DFT results

At the one-shot HSE06 on r2SCAN+rVV10 orbitals and geometries level, an unsupported 5-cation-layer Hf0.5Zr0.5O2 (211) slab cleaved from the antipolar Pbca phase (indexed on a 10.0 × 5.2 × 5.1 Å cell, Hf and Zr in alternate planes, at +1.5% biaxial strain, bare) (remark: not checked against measurements; it may have no barrier to the lower form; only metastable; the k-mesh can miss a band edge) shows an electron affinity (from the bulk band edge, face with the higher vacuum level) of 2.51 eV and an electron affinity (from the bulk band edge, face with the lower vacuum level) of 2.46 eV. According to r2SCAN+rVV10, a slab model of the orthorhombic Pca21 ZrO2 (001) surface (free-standing, 2 cation layers) (polar axis c, with 2 H2O taken up on each face per 27 Å² cell) (remark: not checked against measurements; it may have no barrier to the lower form; sensitive to the arrangement of H; only metastable; the k-mesh can miss a band edge) has an electron affinity (from the bulk band edge, polarization's positive face) of 1.36 eV and an electron affinity (from the bulk band edge, polarization's negative face) of 1.62 eV.